Relaxed structures from a DFT study of these cases:
- Mo(CO)6 adsorbed on a full inhibitor layer of octylphosphonic acid (bound by OctPO3H2 + OH* → PC8H18O3* + H2O; 4.1 per nm²) on amorphous SiO2 with 4.1 OH per nm²
- the reaction [C8H18O3P]* + Mo(CO)6 → [C8H18O3P]Mo(CO)5* + CO at a full inhibitor layer of octylphosphonic acid (bound by OctPO3H2 + OH* → PC8H18O3* + H2O; 4.1 per nm²) on amorphous SiO2 with 4.1 OH per nm²
- the reaction Mo(CO)6 → Mo(CO)5* + CO at a full inhibitor layer of octylphosphonic acid (bound by OctPO3H2 + OH* → PC8H18O3* + H2O; 4.1 per nm²) on amorphous SiO2 with 4.1 OH per nm²
- Mo(CO)6 adsorbed on a full inhibitor layer of octylphosphonic acid (bound by OctPO3H2 + OH* → PC8H18O3* + H2O; 4.1 per nm²), less one molecule per cell, on amorphous SiO2 with 4.1 OH per nm²
- the reaction [C8H18O3P]* + Mo(CO)6 → [C8H18O3P]Mo(CO)5* + CO at a full inhibitor layer of octylphosphonic acid (bound by OctPO3H2 + OH* → PC8H18O3* + H2O; 4.1 per nm²), less one molecule per cell, on amorphous SiO2 with 4.1 OH per nm²
- the reaction Mo(CO)6 → Mo(CO)5* + CO at a full inhibitor layer of octylphosphonic acid (bound by OctPO3H2 + OH* → PC8H18O3* + H2O; 4.1 per nm²), less one molecule per cell, on amorphous SiO2 with 4.1 OH per nm²

They can include metastable forms and reference structures, such as a clean host or a free molecule. Learned potentials proposed many of the starting structures, and made any amorphous part.

A slab (C54H114MoO78P6Si29), relaxed in r2SCAN+rVV10 with the first 34 atoms held:
282
Lattice="12.0481 0 0 -0.1842 12.0409 0 0 0 37.5" pbc="T T F"
H 6.495 8.504 6
H 1.397 2.37 6.221
H 5.891 4.253 6.189
H 11.44 11.547 6.236
O 0.269 11.591 6.618
O 0.771 2.226 6.933
O 8.161 3.645 7.092
H 10.633 4.226 7.212
Si 6.606 3.958 7.436
Si 6.571 8.685 7.449
Si 0.771 0.764 7.654
O 7.192 10.182 7.744
H 2.94 4.14 7.884
Si 9.444 3.98 8.027
O 5.941 2.668 8.148
O 7.549 7.546 8.092
O 5.076 8.57 8.086
O 2.237 0.405 8.21
O 6.488 5.182 8.481
O 9.145 0.083 8.704
O 11.695 0.874 8.784
O 9.067 5.368 8.81
O 3.884 10.753 8.875
O 9.703 2.679 8.951
Si 7.654 6.183 8.968
Si 7.948 10.878 9.001
Si 3.326 0.06 9.347
Si 10.2 1.178 9.301
Si 4.285 9.267 9.312
O 8.806 9.659 9.647
O 2.968 8.441 9.835
O 6.863 11.426 10.101
O 5.329 9.28 10.562
O 2.308 11.819 10.685
Si 2.99 4.294 9.331
O 2.932 5.885 9.49
O 4.47 1.172 9.667
Si 5.361 2.53 9.688
O 4.373 3.764 9.976
O 1.788 3.556 10.135
O 7.344 6.429 10.543
Si 2.826 7.03 10.595
O 10.282 1.069 10.905
O 6.47 2.649 10.907
Si 9.221 9.473 11.202
O 1.394 6.858 11.337
O 10.724 9.978 11.423
O 11.701 3.231 11.523
O 4.14 7.015 11.561
Si 1.27 3.311 11.653
O 9.002 7.978 11.734
Si 7.112 11.459 11.691
O 9.001 3.165 11.753
Si 10.41 2.35 11.898
Si 4.952 8.392 11.905
Si 7.667 7.082 11.989
Si 1.994 0.308 12.123
Si 7.576 2.457 12.097
O 8.259 10.418 12.082
O 7.822 0.86 12.157
O 1.958 1.938 12.221
O 0.294 11.859 12.297
O 6.398 7.994 12.504
O 1.614 4.598 12.595
O 5.826 11.073 12.595
Si 11.458 10.59 12.719
Si 1.107 6.138 12.772
O 3.899 9.204 12.842
O 7.964 6.061 13.19
O 0.339 9.376 13.228
O 11.613 6.18 13.316
O 2.699 11.6 13.262
O 10.643 1.824 13.396
O 7.333 2.807 13.699
O 1.866 7.156 13.806
O 10.401 11.188 13.813
Si 3.287 10.239 13.93
Si 5.88 11.16 14.218
Si 10.377 0.636 14.439
O 4.045 4.864 14.431
Si 1.093 8.493 14.358
O 6.272 0.65 14.539
O 7.125 10.211 14.712
H 3.127 4.67 14.763
Si 7.938 6.351 14.825
Si 11.064 6.662 14.791
O 9.528 7.035 14.809
Si 7.457 1.674 14.875
O 6.295 5.721 14.876
O 2.238 9.486 14.916
O 4.522 10.649 14.883
O 8.868 0.874 14.99
O -0.076 7.926 15.324
O 1.67 4.508 15.51
O 7.303 7.812 15.459
O 11.495 0.838 15.608
P 4.982 5.375 15.571
H 4.432 7.7 15.684
H 9.776 9.46 15.692
O 11.364 5.471 15.884
P 7.447 9.264 15.906
O 8.426 5.222 15.96
H 3.163 6.663 16.313
C 4.245 6.833 16.324
O 7.062 2.129 16.402
P 0.561 4.688 16.469
C 9.053 9.681 16.477
H 9.049 10.767 16.613
O 5.153 4.326 16.658
H 4.689 2.838 16.817
H 2.156 0.151 16.984
P 11.861 0.161 17.002
O 4.654 1.853 17.046
H 10.924 3.39 16.972
O 11.951 3.365 16.952
O 6.395 9.469 17.009
O 11.641 10.733 16.991
O 9.459 3.287 17.13
H 6.183 10.467 17.181
O 6.003 11.888 17.201
H 1.579 1.796 17.265
P 8.662 4.546 17.332
P 6.082 1.32 17.376
H 6.433 4.351 17.415
C 1.422 0.753 17.529
H 10.321 1.588 17.689
H 1.531 6.487 17.719
C 4.753 7.068 17.746
H 5.828 7.262 17.714
H 8.887 8.013 17.849
H 10.468 8.788 17.786
C 9.395 8.979 17.798
H 3.933 9.067 17.789
O 10.756 0.766 17.98
O 7.271 4.391 18.011
C 1.08 5.523 17.97
H 10.311 6.136 18.097
H 2.998 4.556 18.284
H 4.631 6.147 18.321
C 9.486 5.583 18.546
C 4.049 8.216 18.467
H 0.186 5.738 18.561
H 3.032 7.899 18.729
C 2.033 4.646 18.794
H 1.621 3.632 18.862
H 8.752 6.31 18.902
H 9.482 10.812 18.87
H 8.204 0.403 18.95
C 1.551 0.508 19.041
H 8.604 2.103 18.963
C 9.024 9.829 19.008
H 7.939 9.981 19.031
H 3.433 11.958 19.005
C 6.501 1.718 19.064
H 6.272 2.76 19.292
H 0.981 11.548 19.271
C 7.944 1.36 19.411
H 3.376 1.604 19.42
H 10.742 4.032 19.382
H 5.61 9.338 19.44
C 2.975 0.597 19.58
H 5.804 1.093 19.63
H 0.905 1.212 19.578
C 9.947 4.708 19.718
C 4.79 8.671 19.731
H 11.369 8.325 19.829
H 9.118 4.065 20.037
H 6.089 6.967 19.952
H 11.467 10.054 20.04
C 2.212 5.196 20.203
H 2.606 6.218 20.152
C 9.491 9.267 20.346
H 4.114 9.27 20.354
H 9.027 8.29 20.538
C 11.008 9.149 20.457
H 10.063 0.193 20.648
H 11.246 6.174 20.63
C 5.38 7.537 20.564
H 4.13 4.347 20.721
H 1.223 5.28 20.67
H 10.263 1.917 20.821
C 8.213 1.272 20.908
C 10.421 5.51 20.919
H 4.596 6.826 20.85
H 4.879 11.553 20.966
C 3.03 0.218 21.056
H 2.76 3.311 21.092
C 3.102 4.354 21.108
H 9.131 9.929 21.145
C 9.694 1.061 21.206
H 2.339 11.293 21.179
H 7.626 0.453 21.342
H 9.615 6.17 21.258
H 7.869 2.191 21.404
H 1.482 9.371 21.35
H 1.13 7.667 21.508
H 6.806 8.817 21.535
C 4.432 0.097 21.648
H 2.443 0.933 21.648
H 4.897 1.088 21.733
H 11.687 3.978 21.752
H 7.544 6.426 21.78
C 6.107 8.017 21.811
C 11.494 8.947 21.885
C 0.937 8.645 21.966
C 10.854 4.618 22.073
H 10.032 3.939 22.329
H 11.975 0.062 22.443
H 10.932 8.134 22.361
C 3.086 4.872 22.541
H 3.365 5.933 22.538
C 6.873 6.9 22.507
H 5.391 8.467 22.511
H 11.269 9.849 22.471
C 9.991 0.877 22.687
H 11.932 1.799 22.661
H 6.169 6.117 22.809
H 2.056 4.836 22.919
H 3.731 10.478 22.892
H 6.258 10.728 22.917
C 11.479 0.862 23.01
C 4.23 11.449 23.006
H 9.343 11.988 23.04
H 0.07 6.049 23.059
H 5.035 4.221 23.177
H 9.517 1.687 23.257
C 11.26 5.411 23.304
H 3.766 3.034 23.427
H 8.412 8.128 23.418
H 2.549 8.439 23.413
C 1.481 8.669 23.386
C 3.992 4.106 23.498
H 10.443 6.091 23.566
C 5.595 11.217 23.64
C 7.672 7.376 23.712
H 3.609 12.025 23.701
O 7.733 3.767 23.807
H 1.344 9.655 23.84
H 6.249 0.142 23.872
H 0.966 7.942 24.021
H 0.328 3.814 24.213
H 8.205 6.553 24.193
H 1.565 12.015 24.311
C 11.767 0.69 24.496
H 1.631 1.72 24.505
C 11.607 4.54 24.503
H 7.021 7.835 24.46
H 3.393 6.665 24.676
H 5.028 9.395 24.658
C 1.201 0.765 24.825
C 7.662 3.233 24.815
H 10.724 3.947 24.781
H 5.113 6.311 24.845
H 11.177 11.771 24.834
C 5.485 10.36 24.896
C 3.844 4.551 24.953
H 11.224 1.463 25.054
C 4.115 6.032 25.194
H 2.835 4.302 25.3
H 6.457 10.16 25.347
H 0.952 5.878 25.445
H 10.845 7.117 25.54
H 4.527 3.966 25.575
H 4.85 10.837 25.645
O 8.555 11.616 25.64
C 0.04 5.333 25.715
H 1.39 0.659 25.895
C 8.275 0.563 25.973
O 4.523 1.331 25.974
C 5.583 1.695 26.189
H 4.059 6.272 26.257
C 11.051 6.314 26.251
H 0.326 4.636 26.508
H 10.103 5.808 26.457
Mo 7.481 2.333 26.657
C 9.379 2.876 27.223
H 11.388 6.777 27.18
C 6.747 4.115 27.371
O 10.431 3.13 27.588
O 6.356 5.112 27.766
C 7.226 1.494 28.511
O 7.075 1.033 29.544

A slab (C54H114MoO78P6Si29), relaxed in r2SCAN+rVV10 with the first 34 atoms held:
282
Lattice="12.0481 0 0 -0.1842 12.0409 0 0 0 37.5" pbc="T T F"
H 6.495 8.504 6
H 1.397 2.37 6.221
H 5.891 4.253 6.189
H 11.44 11.547 6.236
O 0.269 11.591 6.618
O 0.771 2.226 6.933
O 8.161 3.645 7.092
H 10.633 4.226 7.212
Si 6.606 3.958 7.436
Si 6.571 8.685 7.449
Si 0.771 0.764 7.654
O 7.192 10.182 7.744
H 2.94 4.14 7.884
Si 9.444 3.98 8.027
O 5.941 2.668 8.148
O 7.549 7.546 8.092
O 5.076 8.57 8.086
O 2.237 0.405 8.21
O 6.488 5.182 8.481
O 9.145 0.083 8.704
O 11.695 0.874 8.784
O 9.067 5.368 8.81
O 3.884 10.753 8.875
O 9.703 2.679 8.951
Si 7.654 6.183 8.968
Si 7.948 10.878 9.001
Si 3.326 0.06 9.347
Si 10.2 1.178 9.301
Si 4.285 9.267 9.312
O 8.806 9.659 9.647
O 2.968 8.441 9.835
O 6.863 11.426 10.101
O 5.329 9.28 10.562
O 2.308 11.819 10.685
Si 2.988 4.296 9.331
O 2.927 5.887 9.49
O 4.469 1.173 9.666
Si 5.359 2.532 9.686
O 4.373 3.767 9.975
O 1.789 3.557 10.136
O 7.35 6.426 10.548
Si 2.823 7.031 10.597
O 10.285 1.073 10.905
O 6.469 2.653 10.902
Si 9.219 9.473 11.204
O 1.393 6.857 11.344
O 10.723 9.978 11.425
O 11.704 3.24 11.523
O 4.138 7.015 11.561
O 9.002 3.174 11.737
Si 1.273 3.314 11.655
O 9 7.98 11.741
Si 7.114 11.464 11.69
Si 10.41 2.361 11.891
Si 4.952 8.392 11.904
Si 7.667 7.079 11.997
Si 1.995 0.309 12.123
Si 7.578 2.465 12.087
O 8.259 10.423 12.081
O 7.825 0.867 12.152
O 1.958 1.939 12.221
O 0.295 11.86 12.298
O 6.396 7.992 12.504
O 1.624 4.598 12.6
O 5.825 11.08 12.59
Si 11.455 10.594 12.72
Si 1.114 6.136 12.783
O 3.898 9.206 12.839
O 7.958 6.066 13.208
O 0.33 9.38 13.238
O 11.625 6.168 13.34
O 2.703 11.604 13.261
O 10.631 1.838 13.391
O 7.338 2.825 13.686
O 1.872 7.163 13.808
O 10.393 11.201 13.807
Si 3.292 10.243 13.927
Si 5.88 11.179 14.212
Si 10.364 0.649 14.431
Si 1.096 8.498 14.361
O 6.258 0.676 14.514
O 4.057 4.864 14.508
O 7.142 10.25 14.705
H 3.134 4.678 14.837
Si 7.944 6.363 14.846
Si 11.075 6.66 14.811
O 9.538 7.031 14.815
Si 7.448 1.691 14.861
O 6.306 5.726 14.915
O 2.242 9.493 14.915
O 4.53 10.65 14.877
O 8.855 0.885 14.983
O -0.066 7.928 15.334
O 7.307 7.841 15.433
O 1.663 4.512 15.528
O 11.48 0.858 15.599
P 4.995 5.41 15.629
H 4.449 7.731 15.647
H 9.799 9.474 15.639
O 11.369 5.485 15.923
P 7.474 9.289 15.885
O 8.423 5.275 16.031
H 3.169 6.724 16.29
C 4.251 6.895 16.324
O 7.048 2.151 16.387
C 9.091 9.676 16.441
P 0.571 4.706 16.505
H 9.097 10.756 16.611
H 4.689 2.896 16.848
O 5.162 4.396 16.751
P 11.838 0.179 16.993
O 4.639 1.904 17.032
H 10.936 3.405 17.012
O 11.963 3.392 17.018
O 6.443 9.508 17.004
O 11.638 10.751 16.979
H 2.121 0.112 17.078
O 9.465 3.294 17.129
O 5.95 11.909 17.138
H 1.589 1.793 17.179
H 6.205 10.506 17.153
P 6.058 1.338 17.347
P 8.676 4.552 17.376
C 1.387 0.785 17.532
H 6.448 4.379 17.488
H 3.826 9.182 17.559
H 10.282 1.592 17.673
H 1.502 6.547 17.725
C 4.707 7.22 17.747
H 5.781 7.418 17.745
H 10.526 8.75 17.697
C 9.452 8.929 17.733
H 8.956 7.955 17.753
O 10.713 0.766 17.959
C 1.131 5.551 17.987
O 7.296 4.373 18.071
H 3.111 4.682 18.096
H 10.351 6.104 18.154
C 3.957 8.42 18.334
H 4.562 6.342 18.381
C 9.524 5.555 18.604
H 0.269 5.694 18.645
H 2.944 8.1 18.61
C 2.203 4.719 18.705
H 1.855 3.683 18.797
H 9.5 10.739 18.849
H 8.177 0.366 18.938
C 6.472 1.683 19.046
H 8.578 2.067 18.984
H 8.806 6.287 18.98
C 9.095 9.731 18.981
C 1.449 0.685 19.063
H 8.006 9.831 19.058
H 5.435 9.731 19.198
H 3.251 11.921 19.18
H 3.372 1.623 19.306
H 6.233 2.713 19.311
C 7.909 1.317 19.406
H 10.764 3.963 19.374
H 0.782 11.797 19.391
H 0.859 1.499 19.5
C 4.637 9.067 19.546
C 2.864 0.707 19.622
H 5.772 1.03 19.578
H 11.524 8.273 19.647
C 10.002 4.654 19.75
H 11.579 10.004 19.836
H 2.743 6.322 20.041
H 9.17 4.03 20.097
C 2.522 5.251 20.098
H 5.96 7.442 20.056
H 3.911 9.711 20.057
H 4.627 4.817 20.283
C 11.179 9.091 20.293
C 9.655 9.162 20.282
H 9.231 8.171 20.487
H 3.581 3.447 20.606
H 11.332 6.132 20.589
C 5.242 8.102 20.558
H 9.978 0.101 20.716
H 1.627 5.159 20.727
C 3.685 4.527 20.768
C 8.138 1.21 20.908
H 10.198 1.824 20.882
C 10.56 5.431 20.933
H 4.465 7.447 20.971
H 1.677 9.562 21.038
C 2.88 0.589 21.141
H 1.485 7.826 21.092
H 9.325 9.804 21.109
H 7.527 0.393 21.316
C 9.604 0.98 21.254
H 6.67 9.543 21.279
H 4.608 11.648 21.273
H 7.786 2.126 21.404
H 9.77 6.049 21.377
H 2.097 11.759 21.443
H 4.867 1.345 21.472
H 11.911 3.871 21.539
H 2.375 1.46 21.582
C 1.247 8.748 21.635
C 4.276 0.46 21.733
C 5.958 8.817 21.697
C 11.782 8.917 21.681
C 11.15 4.518 21.998
H 7.429 7.292 22.036
H 11.329 8.053 22.183
C 3.77 4.784 22.27
H 5.234 9.405 22.278
H 11.527 9.79 22.297
H 10.372 3.845 22.377
H 5.02 3.072 22.546
H 3.79 5.864 22.461
H 5.895 4.588 22.605
C 6.697 7.862 22.624
H 11.634 11.993 22.571
C 9.846 0.809 22.747
H 2.848 4.413 22.737
H 11.807 1.688 22.793
H 0.516 5.942 22.761
C 4.966 4.098 22.925
H 2.987 8.605 22.937
H 5.987 7.126 23.015
C 1.901 8.719 23.009
C 11.321 0.761 23.122
H 9.161 11.936 23.098
C 4.267 0.29 23.243
C 11.773 5.288 23.152
H 9.368 1.637 23.287
H 8.126 9.293 23.407
H 6.033 11.434 23.393
H 3.515 11.426 23.496
H 11.017 5.952 23.587
H 1.519 7.892 23.613
H 1.698 9.643 23.557
H 3.718 1.124 23.7
H 6.206 1.122 23.673
H 0.971 3.652 23.757
C 7.4 8.564 23.778
C 5.649 0.198 23.874
C 0.313 4.39 24.232
O 8.522 3.989 24.355
H 7.937 7.857 24.415
H 6.684 9.101 24.406
C 4.906 4.046 24.45
H 1.337 11.858 24.493
C 11.545 0.575 24.616
H 11.555 3.811 24.702
H 1.426 1.555 24.755
H 5.666 3.344 24.81
H 3.94 3.622 24.753
H 1.944 5.653 24.824
H 4.388 6.137 24.777
H 6.109 5.787 24.928
H 10.902 11.673 24.935
C 0.964 0.598 25.014
C 5.108 5.395 25.131
H 11.006 1.368 25.151
C 1.096 5.146 25.301
C 8.605 3.637 25.439
H -0.068 6.986 25.418
C 5.38 11.99 25.373
H 4.828 11.069 25.58
H 6.366 11.89 25.827
H 5.036 0.765 25.874
H 1.528 4.429 26.005
H 1.098 0.445 26.087
C 0.259 6.168 26.063
H 4.99 5.317 26.213
H 11.409 5.704 26.481
O 8.725 12.017 26.774
H 0.822 6.605 26.889
C 8.814 1.093 26.983
Mo 8.709 3.099 27.423
C 10.764 3.09 27.445
C 6.659 2.991 27.539
O 11.902 3.026 27.516
O 5.527 2.916 27.658
C 8.662 5.104 27.871
O 8.641 6.22 28.109
C 8.759 2.667 29.428
O 8.778 2.436 30.545

A slab (C54H114MoO78P6Si29), relaxed in r2SCAN+rVV10 with the first 34 atoms held:
282
Lattice="12.0481 0 0 -0.1842 12.0409 0 0 0 37.5" pbc="T T F"
H 6.495 8.504 6
H 1.397 2.37 6.221
H 5.891 4.253 6.189
H 11.44 11.547 6.236
O 0.269 11.591 6.618
O 0.771 2.226 6.933
O 8.161 3.645 7.092
H 10.633 4.226 7.212
Si 6.606 3.958 7.436
Si 6.571 8.685 7.449
Si 0.771 0.764 7.654
O 7.192 10.182 7.744
H 2.94 4.14 7.884
Si 9.444 3.98 8.027
O 5.941 2.668 8.148
O 7.549 7.546 8.092
O 5.076 8.57 8.086
O 2.237 0.405 8.21
O 6.488 5.182 8.481
O 9.145 0.083 8.704
O 11.695 0.874 8.784
O 9.067 5.368 8.81
O 3.884 10.753 8.875
O 9.703 2.679 8.951
Si 7.654 6.183 8.968
Si 7.948 10.878 9.001
Si 3.326 0.06 9.347
Si 10.2 1.178 9.301
Si 4.285 9.267 9.312
O 8.806 9.659 9.647
O 2.968 8.441 9.835
O 6.863 11.426 10.101
O 5.329 9.28 10.562
O 2.308 11.819 10.685
Si 2.99 4.295 9.331
O 2.936 5.887 9.487
O 4.47 1.171 9.666
Si 5.361 2.529 9.688
O 4.373 3.763 9.976
O 1.787 3.562 10.137
O 7.343 6.431 10.542
Si 2.828 7.03 10.594
O 10.279 1.071 10.905
O 6.467 2.647 10.91
Si 9.223 9.474 11.202
O 1.396 6.854 11.335
O 10.725 9.98 11.423
O 11.698 3.234 11.519
O 4.141 7.015 11.56
Si 1.267 3.313 11.654
O 9.005 7.979 11.731
Si 7.113 11.456 11.691
O 8.995 3.165 11.757
Si 10.407 2.354 11.896
Si 4.953 8.392 11.905
Si 7.669 7.085 11.986
Si 1.994 0.309 12.124
Si 7.571 2.454 12.101
O 8.261 10.418 12.082
O 7.821 0.858 12.159
O 1.956 1.939 12.219
O 0.295 11.859 12.299
O 6.399 7.994 12.504
O 1.608 4.597 12.601
O 5.83 11.067 12.599
Si 11.458 10.591 12.72
Si 1.106 6.139 12.772
O 3.899 9.203 12.841
O 7.97 6.063 13.185
O 0.337 9.377 13.23
O 11.612 6.184 13.315
O 2.701 11.6 13.263
O 10.641 1.828 13.393
O 7.322 2.798 13.703
O 1.866 7.159 13.803
O 10.4 11.191 13.814
Si 3.288 10.238 13.93
Si 5.885 11.145 14.221
Si 10.377 0.641 14.436
O 4.038 4.903 14.413
Si 1.092 8.494 14.358
O 6.279 0.632 14.555
O 7.123 10.186 14.718
H 3.122 4.705 14.751
Si 7.943 6.343 14.82
Si 11.064 6.663 14.79
O 9.528 7.036 14.813
Si 7.455 1.668 14.882
O 6.299 5.72 14.868
O 2.238 9.487 14.916
O 4.523 10.643 14.885
O 8.87 0.877 14.991
O -0.075 7.926 15.326
O 1.689 4.543 15.532
O 7.311 7.794 15.486
O 11.493 0.855 15.603
P 4.989 5.363 15.562
H 4.447 7.687 15.759
H 9.77 9.434 15.765
O 8.439 5.18 15.918
O 11.364 5.47 15.881
P 7.436 9.25 15.924
O 7.065 2.12 16.412
H 3.198 6.63 16.397
C 4.28 6.8 16.377
P 0.566 4.705 16.478
C 9.028 9.691 16.52
O 5.158 4.278 16.612
H 9.021 10.781 16.602
H 4.669 2.793 16.777
H 2.149 0.206 16.867
O 11.972 3.369 16.947
P 11.85 0.154 16.986
O 4.645 1.811 17.014
H 10.948 3.392 16.984
O 6.359 9.451 17.007
O 11.602 10.728 16.951
O 9.476 3.293 17.159
H 6.162 10.448 17.19
O 6.033 11.882 17.243
P 8.664 4.548 17.314
P 6.077 1.314 17.382
H 1.54 1.78 17.39
H 6.436 4.326 17.378
C 1.421 0.706 17.514
H 10.325 1.592 17.692
H 1.498 6.513 17.747
H 5.905 7.193 17.735
C 4.831 6.989 17.789
H 10.407 8.851 17.913
H 4.014 8.983 17.929
C 9.336 9.056 17.885
O 10.766 0.772 17.981
O 7.267 4.398 17.98
C 1.048 5.546 17.988
H 8.811 8.103 17.979
H 10.276 6.189 18.062
H 4.732 6.048 18.336
H 2.973 4.617 18.374
C 9.451 5.635 18.508
H 0.138 5.755 18.555
C 4.142 8.104 18.569
C 1.983 4.674 18.84
H 8.695 6.357 18.823
H 3.131 7.775 18.84
H 1.593 3.65 18.867
H 9.439 10.933 18.882
H 3.536 11.926 18.879
C 1.601 0.258 18.971
H 8.16 0.455 19.042
H 8.558 2.153 18.97
C 8.938 9.973 19.034
H 7.861 10.166 18.979
H 1.131 11.244 19.048
C 6.454 1.765 19.068
H 6.21 2.81 19.258
C 7.894 1.433 19.449
H 10.71 4.135 19.43
C 3.01 0.409 19.531
H 3.308 1.464 19.532
H 5.777 9.108 19.541
H 0.898 0.812 19.607
H 5.753 1.149 19.641
C 9.892 4.805 19.72
C 4.911 8.501 19.831
H 9.065 4.153 20.025
H 6.128 6.737 20.085
H 11.287 8.684 20.127
C 2.081 5.192 20.268
H 2.478 6.214 20.268
C 9.284 9.456 20.426
H 11.214 10.404 20.438
H 4.278 9.145 20.453
H 8.865 8.451 20.573
H 9.972 0.295 20.732
H 1.068 5.265 20.681
H 11.151 6.292 20.663
C 5.411 7.328 20.669
C 10.778 9.441 20.736
C 8.151 1.423 20.95
H 10.216 2.017 20.857
H 3.957 4.287 20.852
C 10.306 5.641 20.92
H 4.582 6.649 20.902
H 2.545 10.82 20.872
C 2.884 11.862 20.935
H 4.993 11.409 20.978
H 2.545 3.291 21.172
C 2.917 4.324 21.201
H 9.486 6.314 21.198
H 8.786 10.097 21.166
C 9.625 1.188 21.263
H 7.541 0.642 21.425
H 7.826 2.374 21.393
H 2.336 0.333 21.575
C 4.24 11.873 21.63
H 6.826 8.544 21.733
H 4.755 0.864 21.807
H 11.482 4.086 21.836
H 7.455 6.121 22.044
C 6.08 7.772 21.961
H 0.973 8.318 21.995
C 10.662 4.763 22.112
C 11.065 9.192 22.212
H 0.977 10.06 22.171
H 9.805 4.117 22.342
H 11.847 0.108 22.538
H 10.59 8.255 22.526
C 0.503 9.146 22.544
C 2.862 4.847 22.631
H 3.2 5.89 22.637
H 5.339 8.25 22.613
C 9.912 1.037 22.749
H 11.9 1.852 22.705
C 6.754 6.633 22.714
H 10.589 9.985 22.805
H 3.794 10.102 22.75
C 4.178 11.112 22.948
H 1.814 4.87 22.957
H 6.001 5.882 22.978
H 9.398 0.144 23.128
C 11.396 0.95 23.078
H 11.93 6.162 23.141
H 6.248 10.525 23.053
H 9.483 1.888 23.293
H 4.736 4.103 23.387
C 11.046 5.548 23.355
H 3.399 2.981 23.553
C 3.67 4.04 23.639
H 10.239 6.247 23.595
H 3.438 11.587 23.603
H 8.256 7.835 23.713
C 5.496 10.992 23.699
O 7.487 3.628 23.78
H 5.879 11.994 23.931
C 7.484 7.101 23.965
C 0.78 9.006 24.034
H 1.852 8.996 24.248
H 0.053 3.926 24.29
H 1.638 0.042 24.394
H 0.35 8.084 24.432
H 7.97 6.274 24.487
C 11.667 0.804 24.57
H 1.55 1.791 24.594
C 11.328 4.656 24.558
H 0.339 9.838 24.59
H 6.798 7.582 24.666
H 4.943 9.18 24.744
C 7.417 3.116 24.799
H 10.426 4.069 24.784
H 3.174 6.64 24.754
C 1.101 0.844 24.908
H 11.043 11.907 24.925
C 5.332 10.175 24.976
H 11.146 1.607 25.107
C 3.449 4.501 25.08
H 4.846 6.163 25.055
H 2.4 4.331 25.348
C 3.807 5.962 25.331
H 6.275 10.042 25.508
H 0.612 6.001 25.577
O 8.392 11.556 25.631
H 10.431 7.144 25.655
H 4.618 10.647 25.654
O 4.309 1.193 25.844
H 4.034 3.871 25.755
C 11.759 5.42 25.807
C 8.076 0.484 25.966
H 1.281 0.731 25.978
C 5.353 1.567 26.115
H 3.689 6.22 26.385
C 10.681 6.346 26.357
Mo 7.226 2.231 26.641
H 0.001 4.704 26.582
H 9.76 5.793 26.564
C 9.102 2.821 27.234
H 11.001 6.817 27.288
C 6.454 3.998 27.354
O 10.145 3.107 27.6
O 6.048 4.987 27.754
C 6.957 1.37 28.487
O 6.794 0.895 29.512
